Calculated properties

aqueous HF-assisted H2O2 oxidation of the Ge-H bond of GeH2(SiH3)-H, a cluster model for SiGe, concerted oxidation pathway, 3 extra explicit waters, 1 mol L⁻¹ pre-associated etchant by B3LYP-D4/C-PCM (remark: this method missed its lab check; B3LYP-D4 and ωB97M-V disagree, so the saddle may be misplaced; ωB97M-V's barriers for Ge and SiGe are far above those from measured etch rates) => Gibbs free energy increase at 25 °C between the two points that define the ωB97M-V barrier 110.7 kJ/mol
Co substituting for Al at the coincidence interface of Al3Sc(111) with Ti-terminated TiN(111), one solute atom per 0.87 nm², matched at 1:4 surface cells, rotated by 0°, TiN strained by -3.4% and -3.4% by RPBE (remark: not checked against measurements; an idealized interface, with no sites tried inside the TiN) => energy change on moving the solute from a substitutional site in bulk Al3Sc to the most stable segregation site 0.27 eV
trigonal Ni2Al3 in P-3m1, trigonal, freestanding (11-20) thin film (t = 0.8 nm), 4-layer slab by RPBE on rescaled r2SCAN geometries (remark: not checked against measurements) => energy per atom relative to the bulk crystal at 0 K 0.330 eV/atom, surface excess energy based on nominal area at 0 K 1.51 J m-2
cubic zinc telluride, Cu-for-Zn substitution (Cu_Zn), total magnetization (μB): 1 for q = 0, 0 for q = -1 by r2SCAN (remark: depends on the cell's size; such barriers missed their lab check, and real ones can be far lower) => Marcus activation energy for hole capture by the defect in charge state -1 0.07 eV
diamond (carbon), Be–vacancy pair (Vac_C–Be_C), charge -2, spin 1, about C3v symmetry, nucleus: Be with 3 C at 1.73 Å, part of the defect, 2.32 Å from the atom with the most spin by HSE06 => isotropic part of the beryllium-9 hyperfine coupling tensor 6.05 MHz, ⁹Be anisotropic hyperfine parameter b (A∥ = a + 2b) -0.23 MHz, quadrupole interaction constant eQV_zz/h for ⁹Be 1.18 MHz, electric field gradient asymmetry parameter 0.00, Voronoi atomic spin population ρ -0.018 electrons, Ns↑ − Ns↓ in the atom's PAW sphere -0.009 electrons
am-Ga2O3, Ga atom (bonded to 4 O at 1.79 to 1.89 Å) (the lower in coupling of 2 such), quenched sample no. 6, free of defects by LAK on r2SCAN geometries (remark: such values missed their lab check; a learned potential made the glass) => NQCC C_Q for Ga-71 -18.7 MHz
rock salt-type AlN:Mg,Sn (25% Mg, 25% Sn, relative to all cations), zero stress, one Al24Mg12Sn12N48 special quasirandom structure (SQS) by r2SCAN+rVV10 => ECN(N) 5.7, average length of bonds to N 2.115 Å
manganese segregated at the Ir(111)∥N-terminated wz-AlN(000-1) coincidence interface, A = 0.77 nm² per solute, coincidence lattice of 4:3 surface meshes, azimuthal rotation 30°, AlN strained by 1% and 1% by r2SCAN (remark: not checked against measurements; an idealized interface, with no sites tried inside the AlN) => E_seg,min (from a bulk Ir substitutional site, negative if bound) -0.51 eV
nitrogen vacancy near the SiO2/GaN(1-100) interface, 0.5 Å into the GaN from interface 1, at a site bonded to 3 Ga + 1 Si, Fermi level at the VBM of GaN, against N2 molecules by r2SCAN (remark: one site in one model; the defect moves or rebonds away from this site; includes a wider rearrangement of the stack; not checked against measurements) => formation energy for a defect charge of +3 -0.52 eV
gas-phase ligand exchange between Sc(N(CH3)2)3 and Si2H6 yielding Sc(N(CH3)2)2(SiH3) and SiH3N(CH3)2 by PBE0-D3(BJ)//ωB97X-D3(BJ) (remark: not checked against measurements) => 298 K reaction enthalpy 43.9 kJ/mol
h-boron nitride in P6_3/mmc, hexagonal, H at an interstitial site adjacent to a Be-for-B substitution (H_i–Be_B), at the measured lattice, charge 0, atom: Be with 3 N at 1.53 to 1.65 Å, part of the defect by HSE06 ΔSCF on r2SCAN geometries (remark: such values missed their lab check, which had only other elements) => ΔEB(Be 1s) relative to Be_B (q = -1) 2.17 eV
P-4m2 InAlP2 with 3.4×10²⁰ Mg atoms/cm³ occupying 3.12% of the Al positions, long-range-ordered alloy, regularly spaced neutral dopants, constrained to the pristine r2SCAN cell, no SO coupling by r2SCAN (remark: not checked against measurements) => Fermi energy below the valence band edge for jellium doping of the pure host to the same hole density 0.151 eV
hydroxylated monoclinic HfO2(-111), with 2.3 terminal OH and 2.3 bridging OH per nm², O atom (bonded to C and Ti; one of 2 alike) of intact adsorbed Ti(OiPr)4, coverage 0.57 per nm² by HSE06 ΔSCF on r2SCAN+rVV10 geometries (remark: not checked against measurements) => O 1s core-level shift (CLS) vs. O bonded to C and Ti in gas-phase Ti(OiPr)4 -0.35 eV
tetragonal niobium trialuminide in I4/mmm, tetragonal, D0₂₂, (010)[100] shear, other stress components relaxed by PBEsol (remark: not checked against measurements) => γ_eng at τ_peak 26 %
pristine In0.5Ga0.5As (110) facet, N atom (bonded to 2 H and N) of intact adsorbed N2H4, θ = 0.69 nm⁻² by PBEsol ΔSCF on r2SCAN+rVV10 geometries (remark: its lab check passed, but had no case like this; the alloy is an ordered stand-in) => N 1s core-level binding energy (CLBE, from the surface's pre-adsorption vacuum level, aligned to one measured peak) 404.62 eV
CuI surface with (110) orientation, reaction Cu(py)* + pyridine(g) → Cu(py)2* (py = pyridine) at a top Cu atom (originally bonded to 3 I), periodic surface cell, 1.52 nm² in area by rev-vdW-DF2//r2SCAN+rVV10 (remark: not checked against measurements; a state may be metastable; crowded by its periodic images; includes a rearrangement of the surface) => reaction energy of ligand uptake -0.59 eV
hydroxyl-terminated wurtzite ZnO(0001) with bridging OH at a surface density of 5.6 nm⁻², surface Zn atom (bonded to 4 O; 1.3 Å below the adsorbate-free surface's top heavy atom; one of 3 alike) beside intact adsorbed SiHCl3, θ = 0.92 nm⁻² by r2SCAN+rVV10 (remark: the slab has an unscreened polarization field; at best metastable, as a reacted form is lower; a bond of the surface opens) => length of the shortest zinc–oxygen bond 1.96 Å, longest Zn–O bond length 2.11 Å
orthorhombic perovskite lead(II) zirconate in Pbam, orthorhombic, K-for-Zr substitution (K_Zr), dopant-favourable growth limit, (Δμ_K, Δμ_Zr) = (-2.17, -9.04) eV with respect to the elements by r2SCAN with HSE06 band edges (remark: not converged with the cell's size; not checked against measurements) => formation energy at the VBM for charge state +3 1.98 eV, formation energy at the VBM for charge state +2 2.93 eV, formation energy at the VBM for charge state +1 3.29 eV, formation energy at the VBM for charge state -1 4.92 eV, formation energy at the VBM for charge state -3 6.51 eV, midgap formation energy 0.72 eV
Se_N at an interfacial N dangling bond with Si2Ga back-bonds in Si3N4 on the polar faces of Al0.25Ga0.75N, 1.4 Å into amorphous Si3N4 from interface 1 (metal-polar Al0.25Ga0.75N(0001)/Si3N4) by TASK (remark: one site in one model; one charge is only metastable; the glass itself may hold the carrier; the carrier is trapped on other atoms nearby; the same calculation in HSE06 missed its lab check) => thermodynamic charge transition level ε(+1/0) referenced to the Al0.25Ga0.75N valence band maximum 0.22 eV
InGaZnO4 quenched into the amorphous state at 3 K ps⁻¹, O atom (bonded to 2 In and 2 Zn; to 1 In and 3 Zn without the defect; 2.34 Å from the defect) at an O vacancy (charge +2; the missing O was bonded to 2 In and 2 Zn; nearest metals Zn at 2.1 Å, In at 2.2 Å, In at 2.3 Å, Zn at 2.5 Å and Ga at 2.7 Å) by r2SCAN (remark: not checked against measurements; a learned potential made the glass; includes a lasting rearrangement of the glass; without the cell's charged background, about 0.2 eV higher per unit of positive charge; with the core hole its sign may differ) => initial-state ΔBE(O 1s) vs. the O mean in the defect-free film 0.08 eV, ΔEB(O 1s, initial state) with respect to the same site in the defect-free cell 0.49 eV
alpha-calcium difluoride, In_i diffusion, path: the lowest for long-range travel, charge +1 by HSE06 (remark: depends on the cell's size; a rival form or path lies close; not checked against measurements) => activation volume for migration (positive when the barrier increases with pressure) 0.5 Å^3, rate of change of the diffusion barrier with equibiaxial tensile strain in the (001) plane, lowest value over orientations -54 meV/%, maximum ∂Em/∂ε_biax over orientations, (001) plane, tensile strain positive 22 meV/%, (∂Em/∂ε)_min over orientations, uniaxial stress along [110], tension positive -128 meV/%, (∂Em/∂ε)_max over orientations, uniaxial stress along [110], tension positive 100 meV/%
Si3H8(ads) → SiH3SiHSiH3(ads) + H(ads) on Me-amd-precovered (3.2 nm⁻²) Co/Si-terminated CoSi(100), 1.56 nm² cell, Me-amd: N,N'-dimethylacetamidinate by harmonic transition-state theory on RPBE//rev-vdW-DF2 (remark: the layer rearranges into a lower form than its reference; the layer has a lower arrangement that the search missed; the barrier may be far too high, as the path may not begin at the reactant's lowest pose) => log10 of the reverse rate constant in s⁻¹ at 300 °C, per site at unit coverages -0.2
reaction Sc(Me-amd)3* + H* → Sc(Me-amd)2* + HMe-amd* on Al/Sc-terminated Al3Sc(111) precovered with 6.9 H per nm², 2.03 nm² cell, HMe-amd: N,N'-dimethylacetamidine, Me-amd: N,N'-dimethylacetamidinate by optB88-vdW//rev-vdW-DF2 (remark: the same calculation in rev-vdW-DF2 missed its lab check on clean surfaces' barriers; the search may have missed a lower arrangement of the layer; the barrier may be too low, as DFT didn't follow the whole path; a lower path may have been missed; only an estimate, as no saddle converged) => E_act vs. separately adsorbed reactants 1.34 eV
w-aluminium nitride, Zn-for-Al substitution adjacent to a Li-for-Al substitution (Zn_Al–Li_Al), charge 0, spin 3/2, about Cs symmetry, nucleus: Al with 4 N at 1.87 to 1.89 Å, 1.89 Å from the atom with the most spin, mean of 2 alike, the lower in isotropic coupling's size of 2 such by DD-PBE0 on HSE06 geometries (remark: the isotropic part lacks core polarization) => isotropic component of the aluminum-27 hyperfine interaction -8.79 MHz, ²⁷Al dipolar hyperfine coupling b (A∥ = a_iso + 2b) 0.36 MHz
gaseous Hf(NHSiH2NHSiH2(cyclo[CHCHCHCHCH]))(N(CH3)2)3 by ωB97X-D3(BJ) => μ_tot 1.06 D
W(OH)3F3 + H2O → W(OH)4F2 + HF (gas-phase protonolysis) by ωB97X-D3(BJ) => activation entropy at 298 K and 1 bar relative to the separated reactants on the singlet surface -160.1 J/(mol K), zero-point energy of the singlet transition state relative to the separated reactants 10.9 kJ/mol
aqueous conversion of [Co(C2H8N2)3]²⁺ (octahedral, quartet, ligand bound by 6 amine N) to [Co(C2H8N2)3(H2O)]²⁺ (octahedral, quartet, ligand bound by 5 amine N), balanced by liquid water; ligand, in any protonation state: ethylenediamine by r2SCAN-D4/SMD//B3LYP-D4 with no outer waters (remark: not checked against measurements) => standard Gibbs free energy change at 25 °C 26.9 kJ/mol
surface reaction ZrBr4* + AlI3* → AlBrI3* + ZrBr3* on Al-terminated D0_23-ZrAl3(110) by harmonic transition-state theory on RPBE//rev-vdW-DF2 (remark: further bonds break past the saddle) => log10 k_fwd (s⁻¹ per site, unit coverages) at 200 °C -2.2, log10 k_fwd (s⁻¹ per site, unit coverages) at 300 °C 0.6, log10 k_fwd (s⁻¹ per site, unit coverages) at 400 °C 2.5, log10 of the reverse rate constant in s⁻¹ at 300 °C, per site at unit coverages 10.6
gaseous YH(tBu)2, name: bis(tert-butyl)hydridoyttrium by binary-encounter-Bethe (BEB) theory on G0W0 levels//ωB97X-D3(BJ) (remark: not checked against measurements) => Maxwell-averaged electron ionisation rate coefficient ⟨σv⟩ at Te = 2 eV 1.9e-15 m³/s, Maxwell-averaged electron ionisation rate coefficient ⟨σv⟩ at Te = 3 eV 1.1e-14 m³/s, Maxwell-averaged electron ionisation rate coefficient ⟨σv⟩ at Te = 5 eV 5.4e-14 m³/s, Maxwell-averaged electron ionisation rate coefficient ⟨σv⟩ at Te = 10 eV 2.4e-13 m³/s
4H-carborundum, Be-for-C substitution (Be_C), 4H polytype, charge +3, spin 1/2, on the quasi-cubic site of C, about C1 symmetry, nucleus: C with 4 Si at 1.84 to 1.90 Å, 3.64 Å from the atom with the most spin by r2SCAN on HSE06 geometries => Voronoi atomic spin population ρ 0.026 electrons
tetragonal copper dialuminide in I4/mcm, tetragonal, freestanding (100) thin film (t = 1.1 nm), 11-atomic-layer slab with two Al-terminated surfaces, each cleaved 1.09 Å above the underlying Al layer, top side carrying an ordered Cl adlayer of 3.5 × 10¹⁴ atoms/cm² by RPBE on rescaled r2SCAN geometries (remark: partly reconstructed from the ideal cut) => N(EF) per atom of the conductor 0.368 states/(eV atom)
Ce substituting for Hf at the 180° domain wall on (010) in ferroelectric orthorhombic (Pca2_1) Hf0.5Zr0.5O2, no reversal of the tetragonal pattern, no shift between polar layers, [001]-ordered alternating cation planes, defect charge 0 e, site (0, 0, 0) in the nonpolar parent cell, areal defect density on the wall 1/(53 Å²) by r2SCAN+rVV10 (remark: not checked against measurements; the wall slides freely from some places) => binding energy of the defect to the domain wall, positive for attraction 0.248 eV